At the HSE06+D3 level, orthorhombic carbon dioxide in Pnma shows an electron effective mass m* of 0.73 m₀.

According to rSCAN, trigonal Ca3HfMn2O9 in P-3m1 (remark: doubtful) has an electron effective mass m* of 0.61 m₀.

According to MS2, Bi6TeO12 in R-3 has an electron effective mass m* of 0.91 m₀.

According to BEEF-vdW, monoclinic CCl3F3Si in C2/m (at 2 GPa) has an electron effective mass m* of 2.10 m₀.